orthorhombic Zr2WO4(PO4)2: calculated and measured properties

Young's modulus. Calculations give 93 GPa with r²SCAN. Measurements give 74 GPa (ceramic, about 97% dense, sintered with MgO additive).

Poisson's ratio. Calculations give 0.27 with r²SCAN. Measurements give 0.25 (ceramic, sintered with MgO additive, about 97% dense).

Bulk modulus. Calculations give 67 GPa with r²SCAN. Measurements give 61.3 GPa (298 K).